Calculated properties

Compound  Symmetry  System  Method  Remark  Result
LaFe2Si2N  Cmmm, No. 65  -  PBEsol+DMFT  not the ground state  largest screened d-shell local moment in the paramagnetic phase 0.983 μB; instantaneous d-shell moment (maximum over sites) 1.910 μB; effective mass enhancement 2.238
FeCo2Pd  P3m1, No. 156  -  PBEsol+SOC  -  theoretical Eg 0.0 eV
LiLa2FeO6  R-3, No. 148  -3% isotropic strain within the (11-20) plane  HSEsol  not the ground state  largest local magnetic moment (spin contribution) 2.648 μB
La2RhNiB2N2  P-4m2, No. 115  -  HSE12  -  N(E) within ~0.2 eV of EF 0.190 states/eV per atom; Voigt–Reuss–Hill shear modulus 84.96 GPa; Young's modulus E in the Hill approximation 218.9 GPa; C11 261.3 GPa; C12 116.2 GPa; C13 122.7 GPa